Q: What does LDA give for SnZnS2 (space group R3m)?
A: The enthalpy of formation is -0.5 eV atom⁻¹.

Task: estimate the LDA result for ZnSn3O4 (space group P4mm) (remark: doubtful: it includes the strain energy of another functional's geometry).
Answer: enthalpy of formation -1.4 eV atom⁻¹

Task: estimate the PW91 result for Sc3Y2N5 (space group I4/mmm).
Answer: enthalpy of formation -2.1 eV atom⁻¹

Task: estimate the LDA result for ordered InP0.5As0.5 (space group I-42d).
Answer: enthalpy of formation -0.2 eV atom⁻¹

Task: estimate the r²SCAN result for Ni2GeSi (space group Pmm2) (remark: doubtful: it includes the strain energy of another functional's geometry).
Answer: enthalpy of formation -0.2 eV atom⁻¹

Task: estimate the PBE result for Mo6NiSe8 (space group R-3).
Answer: enthalpy of formation -0.4 eV atom⁻¹

Q: What does r²SCAN give for Cd2Zn2S3Se (space group P3m1)?
A: The enthalpy of formation is -0.8 eV atom⁻¹.

Q: What does LDA give for ordered In0.5Ga0.5As0.25P0.25Sb0.5 (space group Pm) (remark: doubtful: it includes the strain energy of another functional's geometry)?
A: The enthalpy of formation is -0.1 eV atom⁻¹.

Q: What does PET-OMat-S (machine-learned potential) give for Ga2AlSb2As (space group P3m1)?
A: The enthalpy of formation is -0.2 eV atom⁻¹.

Task: estimate the MACE-MPA-0 (machine-learned potential) result for In2AlPAs2 (space group P3m1).
Answer: enthalpy of formation -0.3 eV atom⁻¹

Task: estimate the SevenNet-l3i5 (machine-learned potential) result for Hf4PtCd (space group C2/m) (remark: doubtful: it relaxed to a cell whose proportions differ from the given one's by over 8%).
Answer: enthalpy of formation -0.4 eV atom⁻¹

Task: estimate the PBE+D3(BJ) result for PbSnAs2 (space group R3m).
Answer: enthalpy of formation 0.1 eV atom⁻¹

Q: What does PBE give for NbW2IrO8 (space group Cmmm)?
A: The enthalpy of formation is -1.8 eV atom⁻¹.

Q: What does LAK give for CoNiSi2 (space group Pmn2_1) (remark: doubtful: it includes the strain energy of another functional's geometry)?
A: The enthalpy of formation is -0.3 eV atom⁻¹.

Q: What does RPBE give for SrPbRu2O6 (space group I-42m) (remark: doubtful: it includes the strain energy of another functional's geometry)?
A: The enthalpy of formation is -1.2 eV atom⁻¹.

Q: What does revPBE give for NbVN2 (space group P-6) (remark: doubtful: it includes the strain energy of another functional's geometry)?
A: The enthalpy of formation is -1.1 eV atom⁻¹.

Q: What does rVV10 give for PbZnSe2 (space group P3m1)?
A: The enthalpy of formation is -0.5 eV atom⁻¹.

Task: estimate the PET-MAD-S 1.6 (machine-learned potential) result for ZrNb4N5 (space group Immm).
Answer: enthalpy of formation -1.3 eV atom⁻¹

Q: What does PET-OMAD-S (machine-learned potential) give for Cs2AgAlI6 (space group P4/mmm)?
A: The enthalpy of formation is -1.0 eV atom⁻¹.

Task: estimate the PET-OMat-S (machine-learned potential) result for ordered Sn0.5Ge0.5S (space group Cm).
Answer: enthalpy of formation -0.3 eV atom⁻¹

Q: What does PBE give for Ti3NbC4 (space group P-43m) (remark: doubtful: it includes the strain energy of another functional's geometry)?
A: The enthalpy of formation is -0.2 eV atom⁻¹.

Q: What does LDA give for Ti3Pt3Ge2Si (space group C222) (remark: doubtful: it includes the strain energy of another functional's geometry)?
A: The enthalpy of formation is -0.9 eV atom⁻¹.

Q: What does PET-OMat-S (machine-learned potential) give for Mg2TiB6 (space group Cmmm)?
A: The enthalpy of formation is -0.4 eV atom⁻¹.

Q: What does SevenNet-l3i5 (machine-learned potential) give for ordered PbS0.25Te0.75 (space group Pm)?
A: The enthalpy of formation is -0.4 eV atom⁻¹.